DFT results

Crystal  Case  Method  Remark  ΔE_removal at the most favorable site found, with any ligands drawn from the surface [eV]
hydroxylated α-Al2O3(0001), with 15.3 bridging OH per nm², after replacing 10.2 OH per nm² by Cl  removal of one surface atom as AlCl3(g), 1.37 nm² cell  rev-vdW-DF2//r²SCAN+rVV10  not checked against measurements; a rebuilt layer, which a real surface needn't reach; an upper bound  1.24
initially bare Al(100), after adsorbing 12.6 H per nm²  removal of one surface atom as AlH3(g), 1.27 nm² cell  r²SCAN+rVV10  not checked against measurements; an upper bound  2.04
amorphous InGaZnO4 with 7.7 HBr nm⁻² adsorbed on the clean surface  removal of one surface atom as InBr3(g), 1.16 nm² supercell  HSE06//r²SCAN+rVV10  not checked against measurements; a rebuilt layer, which a real surface needn't reach; an upper bound; one patch of a glass that a learned potential made  1.40
F/Cu(110) with 16.7 F atoms nm⁻² adsorbed on the originally clean surface  removal of one surface atom as CuF(g), 0.72 nm² supercell  RPBE//r²SCAN+rVV10  not checked against measurements; a rebuilt layer, which a real surface needn't reach; an upper bound  1.97
(0001) face of low quartz (SiO2), initially adsorbate-free and closed by Si–O–Si linkages, with HF adsorbed to an areal density of 1.4 nm⁻²  removal of one surface atom as H2O(g), 1.44 nm² supercell  RPBE//r²SCAN+rVV10  not checked against measurements; a rebuilt layer, which a real surface needn't reach; an upper bound  4.71
O/Ru(10-10) with 6.5 O atoms nm⁻² adsorbed on the originally clean surface  removal of one surface atom as RuO4(g), 0.92 nm² supercell  RPBE//r²SCAN+rVV10  not checked against measurements; an upper bound; r2SCAN+rVV10's magnetism here may be an artefact  6.46
4H-SiC(0001), with one H on each top Si atom, after adsorbing 4.1 HF per nm²  removal of one surface atom as SiF4(g), 0.98 nm² supercell  RPBE//r²SCAN+rVV10  not checked against measurements; a rebuilt layer, which a real surface needn't reach; an upper bound; on the hexagonally stacked one of this polytype's two terraces  2.05
Cl-exchanged Si(111):H (one H per top Si atom) with 5.2 H per nm² converted to Cl  removal of one surface atom as SiCl(g), 1.15 nm² supercell  HSE06//r²SCAN+rVV10  not checked against measurements; an upper bound  6.16